We ran HSE06 on r²SCAN geometries on β-Ga2O3 (C2/m) with Mn on 4.17% of the Ga sites (1.6×10²¹ cm⁻³) (periodic array of neutral dopants, site beside 6 O, at the undoped r2SCAN lattice, site symmetry m, no spin-orbit coupling) (remark: not checked against measurements; another form is close in energy, and other methods may prefer it) and found that its mean energy of the second-lowest minority-spin Mn d level in the conduction band (above the valence band edge) is 6.42 eV, its bottom of the second-lowest minority-spin Mn d level in the conduction band (above the valence band edge) is 6.36 eV, its top of the second-lowest minority-spin Mn d level in the conduction band (above the valence band edge) is 6.54 eV, its filling of the second-lowest minority-spin Mn d level in the conduction band is 0.0 % and its share on Mn of the second-lowest minority-spin Mn d level in the conduction band is 63 %. We ran LAK on r²SCAN geometries on manganese-doped 4H-SiC (P6_3mc) containing 3.0×10²¹ cm⁻³ of substitutional Mn_Si (6.25% of that sublattice) (charge-neutral periodic doping, quasicubic site bonded to 4 carbon atoms, cell fixed to the undoped r2SCAN lattice, dopant site symmetry 3m, no spin-orbit interaction) (remark: not checked against measurements; another form is close in energy, and other methods may prefer it) and found that its mean energy of the second-lowest minority-spin Mn d level in the conduction band (above the valence band edge) is 5.06 eV, its bottom of the second-lowest minority-spin Mn d level in the conduction band (above the valence band edge) is 4.17 eV, its top of the second-lowest minority-spin Mn d level in the conduction band (above the valence band edge) is 5.95 eV, its filling of the second-lowest minority-spin Mn d level in the conduction band is 0.0 % and its share on Mn of the second-lowest minority-spin Mn d level in the conduction band is 34 %.